BaTi5O11 in P21/c by DD-r2SCANH with spin-orbit coupling => theoretical band gap 4.8 eV
SNAS (Sr3Al3NbSi2O14) by DD-RSH-CAM with spin-orbit coupling => theoretical band gap 7.8 eV
K2Zn3O4 in No. 15 by HSE06 hybrid DFT => theoretical band gap 3.1 eV
Mg3CdO4 in Cm by HSE06 hybrid DFT => theoretical band gap 3.4 eV
MnPtAl in No. 189 by r2SCAN meta-GGA => theoretical band gap 0.0 eV
ScZnIn in No. 189 by r2SCAN meta-GGA => theoretical band gap 0.0 eV
Mn5Ga6 in No. 12, no spin by r2SCAN meta-GGA => theoretical band gap 0.0 eV
AgHg2BSe4 in I-4 by HSE06 hybrid DFT => theoretical band gap 0.7 eV
Nd3Co13B2 in No. 191 by r2SCAN meta-GGA (remark: 4f levels left out) => theoretical band gap 0.0 eV
CuGa2AsTe2 in No. 119 by DD-RSH-CAM with spin-orbit coupling => theoretical band gap 1.0 eV
Li2TiN2 in No. 164 by TASK => theoretical band gap 1.5 eV
CdZn2Se3 in Cc by r2SCAN+rVV10 => theoretical band gap 1.5 eV
Ag2CuAsO4 in No. 1 by HSE06 hybrid DFT => theoretical band gap 1.1 eV
LiZnGaSe3 in No. 8 by HSE06 hybrid DFT => theoretical band gap 2.5 eV
gold(III) phosphate (AuPO4) in No. 15 by HSE06 hybrid DFT => theoretical band gap 3.6 eV
AcAsO in No. 63 by r2SCAN meta-GGA => theoretical band gap 0.0 eV